| Crystal | Symmetry | Case | Functional | Remark | Result |
|---|---|---|---|---|---|
| zircon-type HfSiO₄ | - | substitutional cobalt impurity at the hafnium site, charge 0, spin 5/2, about Cs symmetry, nucleus: Co with 6 O at 1.98 to 2.12 Å, part of the defect and with the most spin | r²SCAN on HSE06 geometries | not checked against measurements | quadrupole coupling eQVzz/h of ⁵⁹Co 123 MHz |
| zinc-blende SiGe | - | cobalt interstitial, an ordered alloy, charge 0, spin 3/2, about Td symmetry, nucleus: Co with 4 Si at 2.44 to 2.45 Å and 6 Ge at 2.80 to 2.81 Å, part of the defect and with the most spin | PBEsol on HSE06 geometries | not checked against measurements; not a gapped ground state in this method | quadrupole coupling eQVzz/h of ⁵⁹Co 0.00 MHz |
| hexagonal La2O3 | P-3m1 | Co on La's site, charge -1, spin 3/2, about C3v symmetry, nucleus: Co with 4 O at 2.00 to 2.08 Å, part of the defect and with the most spin | HSE06 | not checked against measurements | quadrupole coupling eQVzz/h of ⁵⁹Co -91.3 MHz; field-gradient asymmetry η 0.00 |